We ran r2SCAN+D4 on monoclinic OSb₂Se₂ (C2/m) and found that its mass per unit volume is 5.74 g cm⁻³ and its decomposition energy ΔE_d (compound minus competing phases) is 6 meV/atom.
We ran r2SCAN+U+rVV10 on NiSn(BO3)2 (R-3) (remark: the magnetic order is undecided) and found that its largest site-resolved magnetic moment is 1.74 μB, its saturation magnetization is 0.25 T and its energy change from FM to the most stable non-FM ordering is 0.0 meV per magnetic atom.
When monoclinic Cu₂MgSeSiTe₃ (Cm) is calculated with r2SCAN+rVV10, the cell volume per atom is 26 Å³ per atom.
We ran DFT (r2SCAN) on tetragonal LaMg₄Sr₃ (P4/mmm) and found that its formation energy per atom is -0.1 eV atom⁻¹.
When Zn5Se4S (I-4) is calculated with r2SCAN+rVV10, the hydrogenic donor binding energy is 23.5 meV, the donor Bohr radius is 33.3 angstrom and the static permittivity ε_s in the screened Coulomb potential of a point charge is 9.2.
When the trigonal Ag₂MgTe₂ (0001) surface (P3̄m1) is calculated with r2SCAN+rVV10, the surface formation energy is 0.5 J/m^2.
We ran DFT (r2SCAN) on triclinic Ga₉La₁₀MgO₃₀ (P1̄) and found that its cell volume per atom is 12 Å³ per atom.
We ran r2SCAN, with the LDA for the positron on cadmium ferrite (CdFe₂O₄) and found that its lifetime of delocalized positrons in the perfect lattice is 149.7 ps.
We ran a search for hops corrected in HSE06 (with a learned potential, which alone relaxed some or all structures) on tetragonal Fe₄GaO₁₂Y₃ (I4̄2d) and found that its HSE06 diffusion barrier for interstitial copper along the most favourable path is 0.411 eV.
We ran r2SCAN+rVV10 on Ca2(O2)F2 (P-3m1) (remark: or more) and found that its DOS effective mass m_d* for holes is 50.00 m_0, its effective hole mass m_h* along the direction of smallest mass is 50.00 m_0 and its m_h* along the heaviest direction is 50 m_0.
When the tetragonal Hf₂MnSb₅Zr₈ (101) surface (I422) is calculated with DFT (r2SCAN), the surface formation energy is 1.5 J/m^2.
We ran r2SCAN+rVV10 on orthorhombic As₇In₃₂P₂₄Pt (Cmm2) and found that its cell volume per atom is 26 Å³ per atom.